Simulation summary

| Formula | Functional | Remark | Activation energy from the adsorbed reactant [eV] |
|---|---|---|---|
| dissociation of adsorbed cyclo[C(CHCH)CHCHCHCHCH] into cyclo[C(CHCH)CCHCHCHCH]* and H* on Ru(10-15) | optB88-vdW//rev-vdW-DF2 | the same calculation in rev-vdW-DF2 missed its lab check | 0.84 |
| Mo((CH3)3CN)(N(CH3)2)(ads) → Mo(N(CH3)2)(ads) + (CH3)3CN(ads) on Mo(111) | RPBE//rev-vdW-DF2 | - | 1.35 |